{"compound": "bare (001) surface of C54-TiSi2", "system": "Mo atom (bonded to 2 O and 2 Cl, and to 2 Si and Ti of the surface) of intact adsorbed MoO2Cl2, at a coverage of 0.64/nm²", "method": "r²SCAN ΔSCF on r²SCAN+rVV10 geometries", "remark": "not checked against measurements; the thin slab distorts; the surface is metastable, as it has a lower form; partly dissociated, with a bond stretched by over 18%; at best metastable, as a reacted form is lower; less sure for a transition metal in a compound", "Mo 3d5/2 core-level shift relative to Mo bonded to 2 O and 2 Cl in gas-phase MoO2Cl2 after adding the work function of the adsorbate-free surface [eV]": -7.46, "Mo 3d5/2 initial-state CLS (vs. Mo bonded to 2 O and 2 Cl in gas-phase MoO2Cl2, adsorbate-free surface work function added) [eV]": -3.32, "final-state (screening) part of the Mo 3d5/2 shift (relative to Mo bonded to 2 O and 2 Cl in gaseous MoO2Cl2, after adding the adsorbate-free surface's work function) [eV]": -4.14}
{"compound": "initially bare wurtzite ZnO(10-10), after adsorbing 8.9 HCl per nm²", "system": "1.34 nm² cell", "method": "r²SCAN+rVV10", "remark": "a rebuilt layer, which a real surface needn't reach", "vacuum-level shift ΔE_vac from the unmodified surface, with the slab-interior potential as reference [eV]": 1.40}
{"compound": "reaction [Si(OH)4] + H4SiO4 ⇌ [Si(H3SiO4)(OH)3] + H2O in aqueous solution", "system": "ligand, in any protonation state: silicate", "method": "PBE0-D3(BJ)/SMD//B3LYP-D4 with 12 explicit outer waters", "remark": "not checked against measurements, and ωB97M-V/SMD's mean absolute error on binding constants is 1.8 log units; a structure keeps a stray imaginary mode", "log_10 K (25 °C)": 0.8}
{"compound": "bare Cu(111) versus methylated amorphous SiO2 (a model of SiOCH), with 2.8 Si-CH3 and 1.4 OH per nm²", "system": "initial uptake of bis(cyclopentadienyl)cobalt after the inhibitor acetylacetone (enol) (100 Pa; a layer with a one-molecule gap in each cell wherever it stays), precursor pressure at the surface 10 Pa", "method": "transition-state theory on r²SCAN+rVV10 (no better than guessing on published processes)", "remark": "this method missed its lab check on sticking probabilities; first steps on ideal surfaces, not a film's selectivity; one patch of a glass that a learned potential made; the slab may have a lower form; this approach missed its lab check on selectivity; uptake on Cu(111) is rough", "log10 of the relative uptake rate on Cu(111) versus SiOCH at 150 °C": 4.7, "log10 of the relative uptake rate on Cu(111) versus SiOCH at 250 °C": 3.6, "log10 of the relative uptake rate on Cu(111) versus SiOCH at 350 °C": 2.8}
{"compound": "polar Pca2₁ phase of Hf0.25Zr0.75O2 with 3.12 cat.% Ce", "system": "σ = 0, single SQS configuration, Zr24Hf7CeO64", "method": "r²SCAN+rVV10", "unit-cell parameter a [angstrom]": 5.271, "b [angstrom]": 5.065, "c-axis lattice parameter [angstrom]": 5.087}
{"compound": "3-atom Cu cluster adsorbed on H-passivated Si(100)-2×1, one H bonded to every dimer atom", "system": "best structure from the search, no reaction with the substrate", "method": "rev-vdW-DF2", "remark": "the same calculation in r2SCAN+rVV10 missed its lab check; rests on an intact structure that is metastable against reacting with the surface; the flat form isn't level", "excess energy per atom relative to the bulk metal [eV]": 1.37, "E_bind per atom, free-atom reference (positive = stable) [eV]": 2.23}
{"compound": "cyclo[CH(SiH)CHCHCHCH] adsorbed on Si-terminated ZrSi2(021) (axes c < a < b)", "method": "rev-vdW-DF2", "minimum Si-Si bond length between adsorbate and surface [angstrom]": 2.42, "shortest interfacial Si–Zr bond, adsorbate Si to surface Zr [angstrom]": 2.80, "shortest interfacial C–Si bond, adsorbate C to surface Si [angstrom]": 1.97, "r(Si–H) within the adsorbate [angstrom]": 1.50, "r(Si–C) within the adsorbate [angstrom]": 1.94, "maximum C-C bond length within the adsorbate [angstrom]": 1.56}
{"compound": "Si2N2O in the amorphous state", "system": "one Ar atom, bottleneck in one amorphous cell, ringed by 6 Si, 5 N and 1 O atoms, centred 1.82 Å from the closest atom of the unperturbed matrix, shortest contact d(Ar–N) = 2.39 Å", "method": "transition-state theory on r²SCAN+rVV10", "remark": "not checked against measurements; a learned potential made the glass; uncertain by an order of magnitude or more; a real film may be far more permeable", "log_10 of the 25 °C dilute-gas permeability through that cell, expressed in mol s⁻¹ m⁻¹ Pa⁻¹": -92.2, "log_10 of the 200 °C dilute-gas permeability through that cell, expressed in mol s⁻¹ m⁻¹ Pa⁻¹": -63.4, "log_10 of the 400 °C dilute-gas permeability through that cell, expressed in mol s⁻¹ m⁻¹ Pa⁻¹": -48.9, "log_10 of the 900 °C dilute-gas permeability through that cell, expressed in mol s⁻¹ m⁻¹ Pa⁻¹": -34.2}
{"compound": "Al2Ti", "space_group": "#65", "system": "off-center Cl on Al's site, the 4j Al site, with the a axis shorter than b", "method": "DFT (r2SCAN)", "remark": "not checked against measurements", "relative formation energy of Cl (most stable site = 0) under extreme Al-rich conditions, at which a native defect forms at no energy cost [eV]": 1.75, "relative formation energy of Cl (most stable site = 0) under extreme Ti-rich conditions, at which a native defect forms at no energy cost [eV]": 0.01, "formation energy above that of the most favorable Cl site, for chemical potentials at the middle of their allowed range [eV]": 0.60}
{"compound": "the gas-phase reaction InCl2(OEt) → InCl2 + OEt", "method": "a collision-limit estimate on ωB97M-V//PBE0-D3(BJ)", "remark": "not checked against measurements", "upper limit of log10 k∞ (k∞ in s⁻¹) at 200 °C": -11.6, "upper limit of log10 k∞ (k∞ in s⁻¹) at 300 °C": -6.1, "upper limit of log10 k∞ (k∞ in s⁻¹) at 400 °C": -2.3}
{"compound": "the aqueous reaction H2O + SiH2(GeH3)2 → SiH2(OH)(GeH3) + GeH4", "system": "undissociated molecules at 1 mol/L in pure water, no explicit solvent", "method": "r²SCAN-D4/SMD//B3LYP-D4", "remark": "checked against only a few measurements", "G(products) − G(reactants) at 25 °C [kJ/mol]": -55.2}
{"compound": "an As dangling bond (backed by two Ga and one Al) near the interface of Al2O3 on As-terminated GaAs(001)", "system": "1.0 Å into the GaAs from interface 2, the lower As-terminated (001) face of GaAs against Al2O3", "method": "hybrid DFT (HSE06)", "remark": "one site in one model; this method failed its lab check on Si and SiC", "ε(+1/-1) − E_VBM, GaAs [eV]": 1.09, "trap depth below the GaAs conduction band edge, +1/-1 transition [eV]": 0.16, "Et − Ev (+1/-1), a-Al2O3 [eV]": 4.73, "conduction band minimum of amorphous Al2O3 minus the (+1/-1) charge transition level [eV]": 0.71}
{"compound": "gas-phase dissociative ionization e⁻ + Ge(OH)(acac) → Ge(OH) + acac⁺ (rearranged) + 2 e⁻", "system": "acac: acetylacetonato", "method": "B2GP-PLYP-D3(BJ)//ωB97X-D3(BJ)", "remark": "not checked against measurements", "0 K thermochemical threshold energy [eV]": 12.52}
{"compound": "Ca-doped tetragonal (P42/nmc) ZrO2 with Ca on 3.12% of cation sites and compensating vacancies on 1.56% of O sites", "system": "epitaxial constraint: polar phase (111), biaxial strain +3%, orientation of lowest energy for this phase, 1 SQS, Zr31CaO63", "method": "r²SCAN+rVV10", "remark": "the tetragonal cell is distorted, and is tetragonal only on average", "CN_eff(Ca)": 6.0, "average bond distance of Ca to its bonded neighbors [angstrom]": 2.319, "CN_eff(Zr)": 6.3, "average bond distance of Zr to its bonded neighbors [angstrom]": 2.143, "CN_eff(O)": 3.2, "average bond distance of O to its bonded neighbors [angstrom]": 2.147}
{"compound": "Sc-doped tetragonal (P42/nmc) HfO2 with Sc on 6.25% of cation sites and compensating vacancies on 1.56% of O sites", "system": "epitaxial constraint: polar phase (001), biaxial strain -2%, orientation of lowest energy for this phase, 1 SQS, Hf30Sc2O63", "method": "DFT (LDA)", "remark": "not checked against measurements", "tr(ε∞)/3": 5.22}
{"compound": "α-quartz SiO2", "space_group": "P3221", "system": "Sn on Si's site next to interstitial O, charge +1, spin 1/2, about C1 symmetry, nucleus: O with 1 O at 1.32 Å and 1 Si at 1.74 Å, 1.32 Å from the atom with the most spin", "method": "r²SCAN on HSE06 geometries", "nuclear quadrupole coupling constant of ¹⁷O [MHz]": -13.2, "spin-up minus spin-down electron count in the atom's Voronoi cell [electrons]": 0.397}